Compound; Case; Theory; Remark; Result
gas-phase protolysis Pt(MeCp)(CH3)3 + CH3SH → Pt(CH3S)(MeCp)(CH3)2 + CH4; -; PBE0-D3(BJ)//ωB97X-D3(BJ); the same calculation in ωB97M-V missed its lab check on transition metals' reaction enthalpies; enthalpy of reaction at 298 K -77.3 kJ/mol
rhombohedral perovskite lanthanum aluminate; Sr–Sr defect pair (Sr_{La}–Sr_{La}), lowest-energy structure taken separately for each charge; DFT-HSE06; "rough, as the host's stress is far from linear; depends on the cell's size; not checked against measurements"; "change in defect formation energy at -1.5% volumetric strain under hydrostatic deformation, charge state 0 104 meV; change in defect formation energy at +1.5% volumetric strain under hydrostatic deformation, charge state 0 -111 meV; formation enthalpy change of the defect in charge state 0 with uniaxial loading along [100] to -1% strain, preferred orientation 20 meV; formation enthalpy change of the defect in charge state 0 with uniaxial loading along [100] to +1% strain, preferred orientation -40 meV"